Ni$_4$InSn$_2$Sb (Pmm2) by PBEsol → Debye temperature Θ$_D$ from the average sound velocity 299.3 K
TaAu$_3$ (P$\bar{6}$m2) by HSE06 → Debye temperature Θ$_D$ from the average sound velocity 194.6 K
Pd2AgSn (P4/mmm), on the lattice of Pd2CuSn by HSE06 → Debye temperature Θ$_D$ from the average sound velocity 299.5 K
Ba$_2$SrCl$_6$ (P$\bar{6}$2m) by r²SCAN → Debye temperature Θ$_D$ from the average sound velocity 239.1 K
Ga$_6$AsSb$_5$ (Pmm2) by PBEsol → Debye temperature Θ$_D$ from the average sound velocity 258.4 K
Cu$_2$Pt (P$\bar{3}$m1) by r²SCAN → Debye temperature Θ$_D$ from the average sound velocity 321.6 K
Mg$_3$In$_2$O$_6$ (R3m) by HSE06 → Debye temperature Θ$_D$ from the average sound velocity 480.4 K
Mo$_4$Co$_2$NiRu (Pmm2) by PBEsol → Debye temperature Θ$_D$ from the average sound velocity 442.1 K
YLuLa$_2$O$_6$ (P$\bar{3}$m1) by PBEsol → Debye temperature Θ$_D$ from the average sound velocity 290.8 K
CaIn$_2$As (P4/mmm) by PBEsol → Debye temperature Θ$_D$ from the average sound velocity 180.5 K
Y$_3$Te$_2$Se$_2$ (C2/m) by PBEsol → Debye temperature Θ$_D$ from the average sound velocity 248.7 K
CsHP$_2$MoO$_9$ (P2$_1$/c) by HSE06 → Debye temperature Θ$_D$ from the average sound velocity 237.9 K